| formula | system | functional | remark | result |
|---|---|---|---|---|
| ligand-exchange equilibrium [TaO(OH)3(H2O)2] + C3H7NO2 ⇌ [Ta(C3H7NO2)(OH)5] + H2O in water | ligand, in any protonation state: β-alaninate | r²SCAN-D4/SMD//B3LYP-D4 with 12 explicit outer waters | not checked against measurements, and ωB97M-V/SMD's mean absolute error on binding constants is 1.8 log units | decadic logarithm of K_eq at 25 °C 2.0 |
| the aqueous equilibrium [TiO(H2O)5]²⁺ + HF ⇌ [TiF(OH)(H2O)4]²⁺ + H2O | - | r²SCAN-D4/SMD//B3LYP-D4 with 12 explicit outer waters | not checked against measurements, and ωB97M-V/SMD's mean absolute error on binding constants is 1.8 log units; a structure keeps a stray imaginary mode | decadic logarithm of K_eq at 25 °C 6.7 |
| equilibrium in water between reactants [SiO(OH)3]⁻ + C2H5NO2 and products [Si(C2H3NO2)(OH)3]⁻ + H2O | ligand, in any protonation state: acetohydroxamate | PBE0-D3(BJ)/SMD//B3LYP-D4 with 12 explicit outer waters | not checked against measurements, and ωB97M-V/SMD's mean absolute error on binding constants is 1.8 log units | decadic logarithm of K_eq at 25 °C -1.8 |
| reaction [Zr(OH)2(H2O)6]²⁺ + C2H5NO2 ⇌ [Zr(C2H5NO2)(OH)2(H2O)4]²⁺ + 2 H2O in aqueous solution | ligand, in any protonation state: glycinate | ωB97M-V/SMD//B3LYP-D4 with 12 explicit outer waters plus a DLPNO-CCSD(T) correction found without them | not checked against measurements, and ωB97M-V/SMD's mean absolute error on binding constants is 1.8 log units | decadic logarithm of K_eq at 25 °C 1.3 |
| aqueous equilibrium [Si(C6H4O2)(OH)3]⁻ + C6H6O2 ⇌ [Si(C6H4O2)2(OH)]⁻ + 2 H2O | ligand, in any protonation state: catecholate | DLPNO-CCSD(T)/CBS//B3LYP-D4 plus ωB97M-V/SMD solvation with no outer waters | not checked against measurements, and ωB97M-V/SMD's mean absolute error on binding constants is 8.1 log units | decadic logarithm of K_eq at 25 °C 5.4 |
| aqueous-phase complexation reaction WO2(OH)2(H2O)2 + C3H6O3 ⇌ WO(C3H4O3)(OH)2(H2O) + 2 H2O | ligand, in any protonation state: L-lactate | DLPNO-CCSD(T)/CBS//B3LYP-D4 plus ωB97M-V/SMD solvation with no outer waters | not checked against measurements, and ωB97M-V/SMD's mean absolute error on binding constants is 8.1 log units | decadic logarithm of K_eq at 25 °C 2.4 |
| aqueous-phase complexation reaction Ge(C3H3O4)(OH)3(H2O) + C3H4O4 ⇌ Ge(C3H2O4)2(H2O)2 + 2 H2O | ligand, in any protonation state: malonate | r²SCAN-D4/SMD//B3LYP-D4 with 12 explicit outer waters | not checked against measurements, and ωB97M-V/SMD's mean absolute error on binding constants is 1.8 log units | decadic logarithm of K_eq at 25 °C 3.9 |
| ligand exchange reaction [Hf(OH)6]²⁻ + Cl⁻ + H⁺ → [HfCl(OH)5]²⁻ + H2O in water | - | ωB97M-V/SMD//B3LYP-D4 with 12 explicit outer waters | not checked against measurements, and ωB97M-V/SMD's mean absolute error on binding constants is 1.8 log units; a structure keeps a stray imaginary mode | decadic logarithm of K_eq at 25 °C 5.5; standard reaction Gibbs energy at 25 °C -31.6 kJ mol⁻¹ |
| reaction [VO2Cl(OH)]⁻ + Cl⁻ + H⁺ ⇌ [VO2Cl2]⁻ + H2O in aqueous solution | - | PBE0-D3(BJ)/SMD//B3LYP-D4 with 12 explicit outer waters | not checked against measurements, and ωB97M-V/SMD's mean absolute error on binding constants is 1.8 log units | decadic logarithm of K_eq at 25 °C -4.7 |
| aqueous equilibrium [MoO2(O2)(OH)]⁻ + H2O2 ⇌ [MoO(O2)2(OH)(H2O)]⁻ | ligand, in any protonation state: peroxide | PBE0-D3(BJ)/SMD//B3LYP-D4 with 12 explicit outer waters | not checked against measurements, and ωB97M-V/SMD's mean absolute error on binding constants is 1.8 log units | decadic logarithm of K_eq at 25 °C 2.4 |
| ligand-exchange equilibrium [Ge(OH)4] + C2H5NO2 ⇌ [Ge(C2H4NO2)(OH)3] + H2O in water | ligand, in any protonation state: acetohydroxamate | ωB97M-V/SMD//B3LYP-D4 with 12 explicit outer waters plus a DLPNO-CCSD(T) correction found without them | not checked against measurements, and ωB97M-V/SMD's mean absolute error on binding constants is 1.8 log units | decadic logarithm of K_eq at 25 °C 0.7 |
| aqueous equilibrium [AsO2(OH)2]⁻ + C6H6O2 ⇌ [As(C6H4O2)(OH)4]⁻ | ligand, in any protonation state: catecholate | DLPNO-CCSD(T)/CBS//B3LYP-D4 plus ωB97M-V/SMD solvation with no outer waters | not checked against measurements, and ωB97M-V/SMD's mean absolute error on binding constants is 8.1 log units | decadic logarithm of K_eq at 25 °C -5.3 |
| the aqueous equilibrium [TaO(OH)3(H2O)2] + H4SiO4 ⇌ [Ta(H3SiO4)(OH)4(H2O)] + H2O | ligand, in any protonation state: silicate | DLPNO-CCSD(T)/CBS//B3LYP-D4 plus ωB97M-V/SMD solvation with no outer waters | not checked against measurements, and ωB97M-V/SMD's mean absolute error on binding constants is 8.1 log units | decadic logarithm of K_eq at 25 °C 0.5 |
| ligand-exchange equilibrium [Ti(OH)4(H2O)2] + H4SiO4 ⇌ [Ti(H3SiO4)(OH)3(H2O)2] + H2O in water | ligand, in any protonation state: silicate | ωB97M-V/SMD//B3LYP-D4 with 12 explicit outer waters | not checked against measurements, and ωB97M-V/SMD's mean absolute error on binding constants is 1.8 log units | decadic logarithm of K_eq at 25 °C 2.9; standard reaction Gibbs energy at 25 °C -16.7 kJ mol⁻¹ |
| the aqueous equilibrium [GeCl2(OH)3]⁻ + Cl⁻ + H⁺ ⇌ [GeCl3(OH)2]⁻ + H2O | - | DLPNO-CCSD(T)/CBS//B3LYP-D4 plus ωB97M-V/SMD solvation with no outer waters and a literature proton hydration energy | not checked against measurements, and ωB97M-V/SMD's mean absolute error on binding constants is 8.1 log units | decadic logarithm of K_eq at 25 °C 4.5 |
| [WO2(OH)2(H2O)2](aq) + H⁺(aq) + Cl⁻(aq) = [WO2Cl(OH)(H2O)2](aq) + H2O | - | ωB97M-V/SMD//B3LYP-D4 with no outer waters and a literature proton hydration energy | not checked against measurements, and ωB97M-V/SMD's mean absolute error on binding constants is 8.1 log units | decadic logarithm of K_eq at 25 °C 3.0; standard reaction Gibbs energy at 25 °C -17.0 kJ mol⁻¹ |